First-principles data

Ag3 Cu1 Ni2 Sn2 (P-4m2, no. 115), +1.6% (001) biaxial strain / PBEsol (remark: doubtful) / elastic strain energy: 1.539 meV/atom
C3 V4 Zr1 (P6₃/mmc, no. 194), at 5 GPa / SCAN / DOS within ~0.4 eV of EF: 0.654 states/eV per atom